When PbCdSeTe (R3m) (+0.8% uniaxial strain along [0001]) is calculated with PBEsol0, the calculated lowest direct bandgap is 1.815 eV.

When hexagonal ReSSe (No. 187) is calculated with rev-vdW-DF2, the density of states within about 0.2 eV of the Fermi energy is 0.934 states/eV per atom, the VRH shear modulus G is 20.03 GPa, the Young's modulus E in the Hill approximation is 51.84 GPa, the c11 is 74.43 GPa, the c12 is 31.31 GPa and the c13 is 26.05 GPa.